Calculated properties

When the model's 40 As atoms bonded to four Ga in the GaAs in a stack of Al2O3 on GaAs(001) (As-term.) is calculated with PBEsol on HSE06 geometries (remark: atoms' shifts narrowly missed their lab check; one small model of the interface), the mean As 3d chemical shift (initial state) from the average binding energy in the bulk-like GaAs region is 0.00 eV, the lowest initial-state contribution to the arsenic 3d chemical shift from the mean peak position inside the GaAs is -0.15 eV and the highest initial-state contribution to the As 3d XPS shift from the mean line inside the GaAs is 0.10 eV.